DFT results

[WC] CdZn4O5(100) (space group I-4), film thickness 3.7 Å: IP = 6.10 eV
[r2SCAN] MgHN (space group Ama2), (110) surface, 7.0 Å film: IP = 4.73 eV
[r2SCAN+rVV10] Mg2AgAlS4(100) (space group I-42m), film thickness 8.5 Å: IP = 6.50 eV
[SG4] Ca2Zr3O8(100) (space group C2/m), film thickness 10.5 Å: IP = 4.20 eV
[r2SCAN+D3(BJ)] Bi2S2Te (space group R3m), 2D slab, 2-layer stack (remark: doubtful): IP = 6.50 eV
[HISS] MnAs2F12, neutral F vacancy (site 2 of 6) in a sheet, 45-atom cell (remark: doubtful): IP = 9.16 eV
[PBEsol] Zn5S3Se2 (space group Imm2), (100) surface, 5.8 Å film: IP = 5.85 eV
[GAM] AlPSiS, 2D slab (remark: doubtful): IP = 6.31 eV
[PBEsol] K2MgGeSe4, thin film exposing the (100) face, approximately 12 Å thick, indexed in the unit cell of the ordered structure: IP = 5.78 eV
[rSCAN] Y2CI2 (space group R-3m), 2D slab, 2-layer stack: IP = 5.36 eV
[BEEF-vdW] Sc2In2GaN5(010) (space group Immm), film thickness 9.1 Å: IP = 4.42 eV
[HISS] GaAlAsSb(010) (space group Pmm2), film thickness 6.3 Å: IP = 5.34 eV